[r2SCAN] ZrCuZn2 in Cmcm: E_f = -0.27 eV/atom
[r2SCAN+U] Na2NiPtO4 in P2/m: Néel point = 9.3 K, mean-field estimate of the ordering temperature = 25 K, Weiss temperature θ_W = 8.6 K
[r2SCAN+U+rVV10] RbKCo2Br6 in C2/c: n(Rb 4p) per atom summed over filled states = 6.0, occupied Rb 4p band center relative to the valence band maximum = -9.27 eV, n(K 3p) per atom summed over filled states = 6.0, occupied K 3p band center relative to the valence band maximum = -11.61 eV, n(Co 3d) per atom summed over filled states = 7.3, occupied Co 3d band center relative to the valence band maximum = -3.20 eV
[r2SCAN+rVV10] Ca3Sn2S7 in Ima2: average Ca Bader charge = 1.56 e, average Sn Bader charge = 1.59 e, average S Bader charge = -1.12 e